First-principles data

r2SCAN gives Ni$_6$AlSi (space group P4/mmm) a bulk modulus K of 222 GPa.
r2SCAN gives YNb$_3$C$_3$ (space group P4$_2$/mnm) a magnetization M of 0.0 Bohr magnetons per atom.